First-principles data

Q: What does r2SCAN meta-GGA give for RhRuScY (space group P4mm, no. 99)?
A: The nearest neighbours (Sc–Ru) is 2.78 Å, the nearest neighbours (Sc–Rh) is 2.82 Å and the nearest neighbours (Y–Ru) is 2.91 Å.